O on W(110) exposed to 3 L O2 at 300 K was studied in BEEF-vdW (VASP), where its adsorption energy of the last O atoms equals -3.60 eV and its mean O adsorption energy equals -3.88 eV.